compound, case, method, remark, A_iso(²⁹Si) [MHz], anisotropic ²⁹Si hyperfine constant b (A∥ = a + 2b) [MHz]
diamond cubic Si, "pair made of C in an interstitial position and substitutional Ge, charge +1, spin 1/2, about Cs symmetry, nucleus: Si with 4 Si at 2.29 to 2.36 Å, 3.39 Å from the atom with the most spin, mean of 2 alike", DD-PBE0 on HSE06 geometries, "sensitive to the k-mesh; rough, as it's sensitive to the k-mesh; the isotropic part lacks core polarization", -33.4, -5.09